DFT results

Within PET-OMAD-S (machine-learned potential), LiGaS₂ (Pmmm) is found to have a wavenumber of the lowest-lying optical phonon at the Brillouin zone centre (negative if imaginary) of -103.8 cm^-1.
Y₂TaNbO₈ (C2) was studied in PW91, where its hole eff. mass (directional harmonic avg.) equals 1.786 m₀.
AlBNP (P3m1) (biaxial ε_∥ = -3%, (0001) plane) was studied in GGA-PBEsol (remark: doubtful), where its average high-frequency dielectric constant equals 7.585 and its orientationally averaged refractive index in the long-wavelength limit equals 2.754.
Sn₂STe (Pm) was studied in GGA-PBEsol, where its crystal density equals 5.654 g/cc, its mean nearest-neighbour distance equals 2.770 Å, its a equals 4.436 Å, its b-axis lattice constant equals 4.246 Å, its cell parameter along the c axis equals 6.221 Å and its angle between the a and c axes of the conventional cell equals 95.61 °.